DFT results

4H-SiC(000-1), with one H on each top C atom, etch step (*Si)2CH2 + H(g) → (*Si)CH3 + *Si• (H• breaking the C-Si back bond, from the C side; once the site has reacted with 1 H2), 0.98 nm² cell by r2SCAN+rVV10 (remark: on the hexagonally stacked one of this polytype's two terraces; charges from the smooth valence density) => net Bader charge on the Si atom involved in the reaction at the transition state 2.51 e, net Bader charge on the C atom involved in the reaction at the transition state -1.10 e, net Bader charge on the H atom involved in the reaction at the transition state -0.11 e